Calculated properties

## TiCo2Si (Fm-3m, No. 225)
LDA results
density of states within about 0.2 eV of the Fermi level: 0.593 states/eV per atom
mean Fermi velocity: 2.223 10⁵ m/s
spin polarisation near the Fermi level: 2.30 %
largest spin moment on one atom: 0.870 μB

## LaSc2NC2 (P-3m1, No. 164)
r²SCAN results
density of states within about 0.2 eV of the Fermi level: 0.964 states/eV per atom

## selenium (Se) (C2/m, No. 12), pressurized to 4 GPa
LDA results
remark: doubtful
density of states within about 0.2 eV of the Fermi level: 0.326 states/eV per atom
mean Fermi velocity: 6.755 10⁵ m/s

## Al3Ru2 (P-3m1, No. 164)
HSE06 results
density of states within about 0.2 eV of the Fermi level: 0.217 states/eV per atom

## SrMg3Ag2 (P6/mmm, No. 191)
rev-vdW-DF2 results
density of states within about 0.2 eV of the Fermi level: 0.526 states/eV per atom

## CoNiW2P4 (P-3m1, No. 164)
r²SCAN+rVV10 results
density of states within about 0.2 eV of the Fermi level: 0.304 states/eV per atom

## MgLaAg2Hg2 (P-3m1, No. 164)
HSE06 results
density of states within about 0.2 eV of the Fermi level: 0.527 states/eV per atom
elastic constant C11: 99.33 GPa
elastic constant C12: 59.10 GPa
elastic constant C13: 43.12 GPa
elastic constant C33: 72.51 GPa
elastic constant C44: -1.01 GPa

## Co2NiAl3 (C2/m), -4.5% biaxial strain in the (001) plane, other dimensions held
r²SCAN+rVV10 results
density of states within about 0.2 eV of the Fermi level: 0.348 states/eV per atom
energy relative to the unstrained cell: 70.95 meV/atom
mean in-plane stress, positive in tension: -24.05 GPa

## NbAu2 (P6/mmm, No. 191), pressurized to 12 GPa
optB88-vdW results
density of states within about 0.2 eV of the Fermi level: 0.304 states/eV per atom
mean Fermi velocity: 6.391 10⁵ m/s

## NbCo4Al5 (P4/mmm, No. 123)
HSE06 results
density of states within about 0.2 eV of the Fermi level: 0.272 states/eV per atom
shear modulus (Hill average): 133.7 GPa
Young's modulus (Hill average): 325.0 GPa
elastic constant C11: 371.7 GPa
elastic constant C12: 94.09 GPa
elastic constant C13: 119.5 GPa

## AgCu (P63/mmc), on the lattice of SnCu
HSE06 results
density of states within about 0.2 eV of the Fermi level: 0.237 states/eV per atom
mean Fermi velocity: 10.41 10⁵ m/s

## Zr2CuAs4 (P-4m2, No. 115)
WC results
density of states within about 0.2 eV of the Fermi level: 0.255 states/eV per atom

## CaCd2PdPt (Cmcm)
PBEsol results
remark: doubtful
density of states within about 0.2 eV of the Fermi level: 0.338 states/eV per atom

## MgZr3C (Pm-3m)
LDA results
density of states within about 0.2 eV of the Fermi level: 0.556 states/eV per atom
shear modulus (Hill average): 87.18 GPa
Young's modulus (Hill average): 214.5 GPa
elastic constant C11: 282.2 GPa
elastic constant C12: 57.69 GPa
elastic constant C44: 73.56 GPa

## full-Heusler FeCo2Ge
r²SCAN results
density of states within about 0.2 eV of the Fermi level: 0.154 states/eV per atom
mean Fermi velocity: 9.837 10⁵ m/s
spin polarisation near the Fermi level: 96.77 %
largest spin moment on one atom: 3.143 μB

## tantalum diselenide (TaSe2) (R-3m, No. 166)
HSE06+D3(BJ) results
density of states within about 0.2 eV of the Fermi level: 0.410 states/eV per atom
mean Fermi velocity: 6.562 10⁵ m/s

## NiCu2 (P-3m1, No. 164), +2.25% uniaxial deformation along [11-20], cell otherwise fixed
PBEsol results
density of states within about 0.2 eV of the Fermi level: 0.609 states/eV per atom
mean Fermi velocity: 4.657 10⁵ m/s
energy relative to the unstrained cell: 5.336 meV/atom
uniaxial stress, positive in tension: 6.540 GPa

## La3In2 (I4/mmm)
PBEsol results
density of states within about 0.2 eV of the Fermi level: 1.240 states/eV per atom
elastic constant C11: 39.36 GPa
elastic constant C12: 51.73 GPa
elastic constant C13: 36.34 GPa
elastic constant C33: 37.51 GPa
elastic constant C44: 17.05 GPa

## VWRhNi (Pmmm, No. 47)
PBEsol results
density of states within about 0.2 eV of the Fermi level: 0.655 states/eV per atom
mean Fermi velocity: 4.475 10⁵ m/s
shear modulus (Hill average): 124.7 GPa
Young's modulus (Hill average): 324.8 GPa
Poisson's ratio (Hill average): 0.302
longitudinal speed of sound in a polycrystal: 5.895 km/s

## Co2HfSi2 (I4/mmm, No. 139), under biaxial strain of -1% in the (110) plane
HSE06 results
density of states within about 0.2 eV of the Fermi level: 0.283 states/eV per atom
energy relative to the unstrained cell: 3.863 meV/atom
mean in-plane stress, positive in tension: -4.827 GPa

## Sc3Ru2Tl (P4/mmm), on the lattice of Sc3Ru2Al
HSE06 results
density of states within about 0.2 eV of the Fermi level: 0.319 states/eV per atom

## VSnS3Te (P3m1)
r²SCAN+D3(BJ)+SOC results
density of states within about 0.2 eV of the Fermi level: 0.610 states/eV per atom
largest spin moment on one atom: 1.524 μB
largest orbital moment on one atom, in size: 0.044 μB

## NiSn (P63/mmc), +1.5% uniaxial strain along [0001]
r²SCAN+SOC results
density of states within about 0.2 eV of the Fermi level: 0.509 states/eV per atom
mean Fermi velocity: 7.151 10⁵ m/s

## La2AgAuIn2Ga4 (C2, No. 5), under biaxial strain of -0.8% in the (001) plane
r²SCAN results
density of states within about 0.2 eV of the Fermi level: 0.293 states/eV per atom
energy relative to the unstrained cell: 1.333 meV/atom
mean in-plane stress, positive in tension: -1.265 GPa

## LaYAl2 (Amm2, No. 38), at the lattice parameters of LaYGa2
PBEsol results
density of states within about 0.2 eV of the Fermi level: 0.972 states/eV per atom
mean Fermi velocity: 2.320 10⁵ m/s
Drude plasma energy (mean over directions): 2.484 eV
resistivity times mean free path, ρλ (mean over directions): 23.07 10⁻¹⁶ Ω m²

## NbBSe (R-3m, No. 166), +1.5% uniaxial deformation along [1-100], cell otherwise fixed
r²SCAN+rVV10 results
density of states within about 0.2 eV of the Fermi level: 0.200 states/eV per atom
energy relative to the unstrained cell: 2.944 meV/atom
uniaxial stress, positive in tension: 4.015 GPa

## VMo2CrO6 (R3, No. 146), pressurized to 8 GPa
LDA results
density of states within about 0.2 eV of the Fermi level: 0.425 states/eV per atom

## LuTi2InC (P4/mmm, No. 123)
HSE06 results
density of states within about 0.2 eV of the Fermi level: 0.500 states/eV per atom
shear modulus (Hill average): 98.48 GPa
Young's modulus (Hill average): 236.8 GPa
elastic constant C11: 286.2 GPa
elastic constant C12: 88.40 GPa
elastic constant C13: 41.11 GPa

## Ca2Sn2SiP (P4mm, No. 99)
HSE03 results
density of states within about 0.2 eV of the Fermi level: 0.346 states/eV per atom

## niobium monosulfide (NbS) (P-6m2, No. 187), under biaxial strain of -2% in the (10-10) plane
r²SCAN results
density of states within about 0.2 eV of the Fermi level: 0.575 states/eV per atom
mean Fermi velocity: 5.863 10⁵ m/s
energy relative to the unstrained cell: 14.58 meV/atom
mean in-plane stress, positive in tension: -7.713 GPa

## tantalum monoxide (TaO) (R-3m, No. 166)
PBEsol results
density of states within about 0.2 eV of the Fermi level: 0.425 states/eV per atom
mean Fermi velocity: 7.826 10⁵ m/s

## Lu4SnC2Sb (P-6m2, No. 187)
BEEF-vdW results
density of states within about 0.2 eV of the Fermi level: 0.326 states/eV per atom